DFT results

crystal  symmetry  method  calculated electronic band gap [eV]
CaHfO6Sb2  R3, rhombohedral  HSEsol  4.38